First-principles data

MgIr2ZnGa2 (P-3m1) | PBEsol | ρλ figure of merit for c-axis transport 17.32 10⁻¹⁶ Ω m²
CsCoS2 (Immm) | r²SCAN | a-axis length 5.368 Å | unit cell dimension b 7.217 Å | unit-cell parameter c 12.15 Å | density 3.613 g/cm³ | mean distance to the closest neighbouring atom 2.540 Å | mean bond length at the Co site for 4-fold coordination 2.220 Å